Calculated properties

| Formula | Symmetry | System | Method | Result |
|---|---|---|---|---|
| Zr6ZnN | P-1 | Nb substituting for Zr (13-fold site), 1 in 18 | DFT-r2SCAN | unit-cell parameter a 5.078 Å; unit cell dimension b 5.748 Å; lattice parameter c 5.910 Å; average nearest-neighbor distance at the doped site 2.169 Å; per-atom volume change ΔV/V$_0$ -1.085 % |
| HfPdZn$_4$ | P6/mmm | Li replacing Zn (LiZn), 1 out of 24 | DFT-r2SCAN | unit-cell parameter a 4.284 Å; lattice parameter c 5.719 Å; mean dopant–neighbour distance over the 11 closest atoms 2.783 Å; per-atom volume change ΔV/V$_0$ -0.086 % |